First-principles data

Calculations on Sr2TiO4 (distrontium titanate) (space group Pbam, #55) with r²SCAN0+SOC yield a calculated direct gap Eg,dir of 5.312 eV. With DFT (PBEsol), we obtain for CuLaBaS4 (space group I4mm, #107) a K0 of 76 GPa. With r2SCAN meta-GGA, we obtain for Cu2RhMg (space group I-4m2, #119) a basal-plane ρe-ph at 300 K of 8.505 uOhm cm, a ρph(300 K) along c of 6.749 uOhm cm, an electron-phonon coupling constant λ of 0.182 and an electron mean free path (EMFP) at 300 K of 14.77 nm. Calculations on ZnCaOTe (space group P6_3mc, #186) with HSE06 hybrid DFT yield a formation enthalpy of -1.69 eV/atom. With Stillinger-Weber (force field), we obtain for Hg3Se2S (space group Cm, #8) an atomic volume of 27.1 Å^3/atom. With HSE06 hybrid DFT, we obtain for NbPt3 (space group Pm-3m) (+1% biaxial strain in the (001) plane) (remark: without LO-TO splitting) a highest-frequency Γ mode without LO–TO splitting of 167 cm-1. With r2SCAN meta-GGA, we obtain for SnGe (space group P3m1) (at 1.5 GPa) a lowest optical phonon frequency at Γ (imaginary shown as negative) of 36.22 cm-1. Calculations on Pb2RhRuBa2 (space group P-4m2, #115) with DFT (PBEsol) yield an electronic DOS in a window of about ±0.2 eV centered on the Fermi energy of 0.762 states/eV per atom, a G_VRH of 18.58 GPa, a polycrystalline Young's modulus (Hill) of 48.01 GPa, an elastic stiffness constant C11 of 88.97 GPa, an elastic stiffness constant C12 of 39.04 GPa and an elastic stiffness constant C13 of 20.15 GPa.